{"compound": "NiAl(110) (clean surface)", "system": "surface Ni atom (bonded to H, 6 Al and 4 Ni, and to Si of the adsorbate; level with the adsorbate-free surface's top heavy atom) beside reacted SiH3Cl (split into SiH3 (on Ni) and Cl (on Al and Ni)), coverage 1.08 per nm²", "method": "r2SCAN on r2SCAN+rVV10 geometries", "remark": "other products may be lower", "ground-state q_Bader(Ni) [e]": -1.24, "Bader charge on Ni in the core-hole state, including the charge of the hole [e]": -0.49}
{"compound": "clean (010)-oriented NiSi surface (Pnma convention, b shorter than a and c)", "system": "surface Ni atom (bonded to 4 Si, and to C of the adsorbate; 0.3 Å above the adsorbate-free surface's top heavy atom) beside intact adsorbed CO, coverage 0.89 per nm²", "method": "r2SCAN on r2SCAN+rVV10 geometries", "remark": "the thin slab distorts; the surface is metastable, as it has a lower form", "ground-state q_Bader(Ni) [e]": -0.26, "Bader charge on Ni in the core-hole state, including the charge of the hole [e]": 0.04}